crystal  symmetry  case  method  remark  result
GeCu₂O₄  Fddd  W at the Ge position (WGe), 1/4 substitution  PBEsol+U  -  total spin moment per cell 0.000 Bohr magnetons; maximum local spin moment 0.570 Bohr magnetons
In3N2P  P1  Ge substituting for N (site 3 of 4), 1 in 8  MS0  doubtful  total spin moment per cell 0.220 Bohr magnetons; maximum local spin moment 0.063 Bohr magnetons
ZrBi  P4/nmm  (110) surface, 11.2 Å film  r²SCAN  -  electronic density of states near the Fermi level (within about 0.2 eV) 0.502 states/eV per atom
CrTeSe₄  P2/m  -  rev-vdW-DF2  -  average volume per atom 23.3 A^3/atom
Fe₄Pt₅Ni  P4/mmm  Mn at the Pt position (MnPt) (site 3 of 3), 20% Mn-doped  PBEsol+DMFT  -  largest long-lived d-shell local moment in the paramagnetic state 3.502 Bohr magnetons; largest unscreened (instantaneous) d-shell local moment 3.686 Bohr magnetons
TiTaAlN  P6̄m2  neutral vacant N site (VN), 32 atoms per supercell  HSE06  -  electronic density of states near the Fermi level (within about 0.4 eV) 0.316 states/eV per atom
K₂TeBr₄I₂  C2/m  (001) surface plane, t_film = 6.4 Å  HSE06  -  mean NN distance 2.902 Å; slab thickness d between the centres of the outermost atoms 4.253 Å; shortest interatomic distance 2.713 Å
LaZn2In  Pmma  (001) surface, 7.7 Å film  r²SCAN  -  work function φ 3.50 eV
Cu₂SnP₂  P3̄m1  (101̄1) surface plane, t_film = 5.9 Å  GGA-PBEsol  -  electronic density of states near the Fermi level (within about 0.2 eV) 0.547 states/eV per atom
SrAgCu  P-6m2  -  GGA-PBEsol  -  θ_D^el 214.5 K
Zn₆S₂SeTe₃  Cm  neutral vacant Te site (VTe) (site 3 of 3), 36-atom simulation cell, with respect to the elemental phases  optB86b-vdW  doubtful: it includes the strain energy of another functional's geometry  energy of formation 2.51 eV
Sc₄InGaN₂  P6̄m2  (112̄0) surface plane, t_film = 4.8 Å  r²SCAN  -  mean NN distance 2.292 Å; slab thickness d between the centres of the outermost atoms 3.246 Å; shortest interatomic distance 2.027 Å
Ta3HfO8  Pmmm  -  SevenNet-0 (machine-learned potential)  -  bulk modulus B 213 GPa
Ag₂CdSnSTe₃  Cm  -  HISS  doubtful  theoretical largest energy gap near the Fermi level 1.017 eV
YGe₂NbO₈  I4̄m2  Si at the Ge position (SiGe) (site 1 of 2), 1/8 substitution  HSE06  doubtful: it includes the strain energy of another functional's geometry  substitution energy E_sub -3.50 eV
Rb₂N₃I  P4/mbm  Te at the I position (TeI), 1/8 substitution  LDA  doubtful: differences from other cells or methods may come from unequal k-meshes, smearings or other settings  maximum local spin moment 0.378 Bohr magnetons